DFT results

Compound, Symmetry, Case, Theory, Result, lab value
hexagonal Y₅Ge₃O, No. 193, -, HSE, density of states within about 0.4 eV of the Fermi level 0.324 states/eV per atom, -
CsAlCl4, Pnma, "(100) surface, 17.5 Å film", r²SCAN, surface energy 0.12 J/m², -
monoclinic double perovskite Sr₂ScNbO₆, -, "Cl substitutional on O (site 2 of 3), substitution level 1/24", r2SCAN+D3(BJ)-ATM, calculated gap between filled and empty levels 0.000 eV, -
tetragonal KFeAs, No. 129, -, MACE-MPA-0 (machine-learned potential), shear modulus (Hill average) 8.85 GPa; Young's modulus (Hill average) 22.88 GPa; elastic constant C11 56.30 GPa; elastic constant C12 13.64 GPa; elastic constant C13 7.82 GPa; elastic constant C33 18.65 GPa, -
chalcopyrite copper gallium diselenide, -, -, evGW0@r2SCAN, calculated widest gap near the Fermi level 0.773 eV; calculated gap between filled and empty levels 0.773 eV, band gap 1.68 eV (bulk)
monoclinic Sb₂STe₂, No. 10, -, r2SCAN+D3(BJ), formation energy -0.16 eV per atom, -
trigonal RhCoNiAl₃, No. 156, "In substitutional on Al (next to 6 Al, 3 Co, 2 Ni and 3 Rh), dopant: In, 11.1%", GGA-PBEsol, density of states within about 0.4 eV of the Fermi level 0.568 states/eV per atom; spin polarisation near the Fermi level -0.18 %; net spin moment of the cell 1.83 μB; largest spin moment on one atom 0.402 μB, -
monoclinic In₃Ga₃Al₄P₆Sb₄, No. 8, -, r²SCAN, calculated band gap 0.00 eV, -
dhcp FeH, P63/mmc, -, r²SCAN, density of states within about 0.4 eV of the Fermi level 0.430 states/eV per atom; spin polarisation near the Fermi level -62.50 %; largest spin moment on one atom 2.622 μB, -
TiNi2ZnAl4, I4/mmm, "Zr substituting for Ti, 1 in 4", r²SCAN, substitution energy -0.22 eV, -
orthorhombic La₂OS₂, No. 36, -, PBEsol+D3, calculated band gap 1.96 eV, -
hexagonal La₃CrAl₃Ge₂, No. 189, -, r²SCAN, net magnetic moment 0.31 μB per atom, -
orthorhombic Cd₃Se₂Te(100) slab, No. 44, 13.2 Å thick, HISS, ionization potential 6.37 eV, -
tetragonal cadmium silicon arsenide (CdSiAs₂), No. 115, -, r²SCAN, density of states within about 0.4 eV of the Fermi level 0.113 states/eV per atom, -
rhombohedral Cs₃Ag₃P₂, No. 166, "Cd substitutional on Ag, substitution level 1/12", PET-OMat-S (machine-learned potential), substitution energy 0.32 eV, -
tetragonal Cs₃RbTe₂, No. 115, "Sb substitutional on Te, substitution level 1/8", r²SCAN, net spin moment of the cell 1 μB, -